Simulation summary

r2SCAN-L gives a neutral vacancy on the Sb sublattice (V_Sb) (site 2 of 3) in monoclinic Cu11Sb3 in Pm, #6 (28-atom cell) an electronic density of states near the Fermi level (within about 0.4 eV) of 0.308 states/eV per atom.

DFT-r2SCAN gives a film with its surfaces parallel to the (10-10) planes of Ni2YGe (about 10 Å thick (on the ordered crystal's own axes), with Co for the outermost Ni) an electronic density of states near the Fermi level (within about 0.2 eV) of 0.714 states/eV per atom, a spin polarization around the Fermi energy of -14.79 % and a largest atomic spin magnetic moment of 1.753 μ_B.

DFT-r2SCAN gives a neutral vacancy on the In sublattice (V_In) (site 3 of 5) in tetragonal In12AgMg3 in P4/mmm, #123 (32-atom cell) an electronic density of states near the Fermi level (within about 0.4 eV) of 0.410 states/eV per atom.

DFT-r2SCAN gives a (100)-oriented surface of monoclinic AgFeKF6 in C2, #5 (5.9 Å film) a γ_surf of 0.36 J/m2.

DFT-PBEsol gives La2Pd2AlGa3Ge2 in C2 (remark: doubtful: it relaxed to a cell whose proportions differ from the given one's by over 8%) an average volume per atom of 19.2 Å^3/atom.

rev-vdW-DF2 predicts that Mg substituting for Sn in BaNi2SnSb in P4/nmm (10% Mg) has an electronic density of states near the Fermi level (within about 0.4 eV) of 0.766 states/eV per atom.

DFT-PBEsol predicts that a (11-20)-oriented surface of rhombohedral Nb3TiCN3 in R3m, #160 (7.7 Å film) has a work function φ of 3.67 eV.

DFT-r2SCAN predicts that a (010)-oriented surface of orthorhombic gallium tantalate in Pna2_1, #33 (9.3 Å film) has a γ_surf of 1.80 J/m2.